We ran r2SCAN+rVV10 on the reaction SnCl4(g) → SnCl3* + Cl* (dissociative adsorption) at two top atoms that face each other across a trough (bare Si and bare Si) on H/Si(110) surface, H-covered everywhere but the reaction site (1.25 nm² surface cell) and found that its change in zero-point energy from the separated reactants to the product is 0.04 eV.
We ran r2SCAN+rVV10 on the etch step (*O)2(*S)SiF + HF(g) + NH3(g) → (*O)(*S)SiF2 + *OH + NH3(g) (HF breaking the Si-O back bond, with NH3 as the proton's relay; S in place of one of the site's O neighbours) on α-cristobalite SiO2(101) with 4.9 single silanols per nm² (1.63 nm² cell) and found that its difference in zero-point vibrational energy between the separated products and the separated reactants is 0.09 eV.
We ran r2SCAN+rVV10 on the reaction H2O(g) + C2H5* → OH* + C2H6(g) (exchange with a surface group; the molecule's H atom bonds to the surface group's C atom, and the rest of the molecule stays on the surface) at a surface Al atom on otherwise adsorbate-free AlN(11-20) (with H bound to one N next to the site, in a cell of 1.07 nm²) and found that its vibrational zero-point energy of the separated products relative to the separated reactants is 0.10 eV.